Task: estimate the r2SCAN meta-GGA result for interstitial H in amorphous InGaZnO4 (cooled at 270 K/ps) (charge -1, with H bonded to Ga at 1.52 Å, and 2.22 Å from the nearest O) (remark: a learned potential made the glass; this method's wavenumbers just missed their lab check).
Answer: highest harmonic wavenumber of H 2106 cm-1 and Bader charge of H -0.33 e